We ran r²SCAN+rVV10 on the reaction O-H* + Zr(NMe2)4 → O-Zr(NMe2)3* + HNMe2 (first ligand exchange) on hydroxylated monoclinic ZrO2(001), with 7.5 bridging OH per nm² (1.07 nm² cell) (remark: not checked against measurements; crowded by its periodic images) and found that its adsorption energy before reaction, E(adsorbed) − E(separated) is -2.35 eV. We ran r²SCAN+rVV10 on the reaction O-SiH3* + N2H4 → O-SiH2(NHNH2)* + H2 (co-reactant's ligand exchange; following O-H* + SiH3(NiPr2) → O-SiH3* + HNiPr2; the grafted Si is bonded to one O of the surface) on α-cristobalite SiO<sub>2</sub>(101) with 4.9 single Si-OH groups per nm² (lateral cell area of 1.63 nm²) (remark: not checked against measurements) and found that its adsorption energy before reaction, E(adsorbed) − E(separated) is -0.97 eV, its ΔE<sub>rxn</sub> from the separated reactants to the separated products is -0.92 eV, its energy change from the separated reactants to the separated products, at the energetically preferred site found is -1.08 eV, its reaction energy from separated reactants to adsorbed products, before desorption is -0.98 eV and its product desorption energy is 0.06 eV. When the reaction PH3(g) + H* → PH2* + H2(g) (exchange with a surface group; the two bonds swap partners) at a surface Si atom on H/Si(001)-(2×1) with ε∥ = +1.5% (lateral cell area of 2.44 nm²) is calculated with RPBE//r²SCAN+rVV10 (remark: not checked against measurements), the adsorption energy before reaction, E(adsorbed) − E(separated) is 0.21 eV, the ΔE<sub>rxn</sub> from the separated reactants to the separated products is -0.06 eV, the reaction energy from separated reactants to adsorbed products, before desorption is -0.05 eV and the product desorption energy is -0.01 eV. When the reaction Ge2H6(g) → GeH3* + GeH3* (dissociative adsorption; the two halves go to facing atoms of two dimer rows) at whichever two nearby dimer atoms give the lowest path (bare Ge and bare Ge) on clean Si(001)-2×1, with its top three layers of Ge (2.36 nm² cell) is calculated with RPBE//r²SCAN+rVV10 (remark: not checked against measurements), the adsorption energy before reaction, E(adsorbed) − E(separated) is 0.14 eV, the energy of the product relative to the separated reactants is -0.45 eV and the best-site reaction energy, separated reactants to product (best of the sites found) is -0.97 eV. When the ligand transfer F* + Sn(acac)2 → acac* + SnF(acac), which hands acac to a top Si atom (originally bonded to 3 N and 1 F) on β-Si<sub>3</sub>N<sub>4</sub>(0001) at a coverage of 6.0 F nm⁻² plus 6.0 NH nm⁻² (A = 1.50 nm² per surface cell) is calculated with r²SCAN+rVV10 (remark: not checked against measurements), the E<sub>ads</sub> of the reactant prior to reaction (more negative = stronger binding) is -0.73 eV, the reaction energy from the separated reactants to the adsorbed products, before desorption is -0.27 eV and the net reaction energy including product desorption, relative to the separated reactants, for the lowest-energy surface form found is 0.38 eV. When the reaction GaCl3(g) → GaCl2* + Cl* (dissociative adsorption; the two halves go to opposite ends of two neighbouring dimers) at whichever two nearby dimer atoms give the lowest path (bare Ge and bare Ge) on bare germanium (001) wafer surface, 2×1 reconstructed (lateral cell area of 2.56 nm²) is calculated with r²SCAN+rVV10 (remark: not checked against measurements), the adsorption energy before reaction, E(adsorbed) − E(separated) is -2.26 eV and the best-site reaction energy, separated reactants to product (best of the sites found) is -1.81 eV. We ran r²SCAN+rVV10 on the etch step *Ti + *OH + HCl(g) → *Ti-Cl + H2O(g) (HCl turning OH into H2O, with its Cl going to Ti; once the site has reacted with 1 HCl) on (001)-oriented tetragonal SrTiO<sub>3</sub> with a clean TiO<sub>2</sub>-terminated surface (A = 1.21 nm² per surface cell) (remark: not checked against measurements) and found that its E<sub>ads</sub> of the reactant prior to reaction (more negative = stronger binding) is -0.92 eV, its ΔE<sub>rxn</sub> (separated reactants → separated products) is 0.34 eV, its most favorable ΔE<sub>r</sub> among the sites examined, with reactants and products both at infinite separation is 0.07 eV and its reaction energy from the separated reactants to the adsorbed products, before desorption is -1.00 eV. When the reaction H2 → H* + H* (dissociative adsorption) on unpassivated Ir(111) surface (lateral cell area of 1.02 nm²) is calculated with RPBE//r²SCAN+rVV10 (remark: not checked against measurements), the adsorption energy before reaction, E(adsorbed) − E(separated) is 0.03 eV, the energy of the product relative to the separated reactants is -0.47 eV and the best-site reaction energy, separated reactants to product (best of the sites found) is -0.60 eV. We ran RPBE//r²SCAN+rVV10 on the etch step *Ti + *OH + HF(g) → *Ti-F + H2O(g) (HF turning OH into H2O; once the site has reacted with 1 HF) on bare anatase TiO<sub>2</sub>(101) surface (A = 1.16 nm² per surface cell) (remark: not checked against measurements) and found that its E<sub>ads</sub> of the reactant prior to reaction (more negative = stronger binding) is -0.22 eV, its ΔE<sub>rxn</sub> (separated reactants → separated products) is -0.28 eV and its reaction energy from the separated reactants to the adsorbed products, before desorption is -0.46 eV. When the reaction Ga(CH3)3(g) → Ga(CH3)2* + CH3* (dissociative adsorption; Ga(CH3)2 goes to the N atom and CH3 to the Ga atom) at two bonded surface atoms (bare Ga and bare N) on clean GaN(10-10) surface under +3.0% in-plane strain (lateral cell area of 1.40 nm²) is calculated with HSE06-D3(BJ)//r²SCAN+rVV10 (remark: not checked against measurements), the adsorption energy before reaction, E(adsorbed) − E(separated) is -1.71 eV and the energy of the product relative to the separated reactants is -2.61 eV. When the etch step *Hf + *OH + HI(g) → *Hf-I + H2O(g) (HI turning OH into H2O) on aminated m-HfO<sub>2</sub>(001) with 3.8 bridging NH<sub>2</sub> and 3.8 bridging OH per nm² (A = 1.06 nm² per surface cell) is calculated with RPBE//r²SCAN+rVV10 (remark: not checked against measurements; the surface is metastable, as it has a lower form), the E<sub>ads</sub> of the reactant prior to reaction (more negative = stronger binding) is 0.18 eV. We ran r²SCAN+rVV10 on the reaction SiH4(g) + Cl* → H* + SiH3Cl(g) (exchange with a surface group; the two bonds swap partners) at a surface Sn atom next to Ge on Cl-covered Ge(001)-2×1 (2.56 nm² cell) (remark: not checked against measurements) and found that its adsorption energy before reaction, E(adsorbed) − E(separated) is -0.18 eV, its ΔE<sub>rxn</sub> from the separated reactants to the separated products is -0.06 eV, its reaction energy from separated reactants to adsorbed products, before desorption is -0.17 eV and its product desorption energy is 0.10 eV. We ran RPBE//r²SCAN+rVV10 on the reaction SiH2Cl2(g) → SiHCl2* + H* (dissociative adsorption) at the two atoms of one dimer (bare Si and bare Si) on adsorbate-free Si(001)-(2×1) with one P atom immediately below the reaction site (lateral cell area of 2.36 nm²) (remark: not checked against measurements) and found that its adsorption energy before reaction, E(adsorbed) − E(separated) is 0.19 eV and its energy of the product relative to the separated reactants is -1.63 eV. When the reaction C2H2(g) → C2H2* (addition to dangling bonds; one C atom bonds to each site) at two neighbouring atoms of a step's edge (bare C and bare C) on otherwise H-covered 4H-SiC(0001) with bilayer steps (2.62 nm² cell) is calculated with rev-vdW-DF2//r²SCAN+rVV10 (remark: not checked against measurements), the adsorption energy before reaction, E(adsorbed) − E(separated) is -0.20 eV and the energy of the product relative to the separated reactants is -4.17 eV.